Calculated properties

monoclinic Sc₃AsTe₃ (P2₁/m), (010) facet, slab thickness = 3.9 Å / DFT (r2SCAN) / surface energy γ: 0.63 J/m²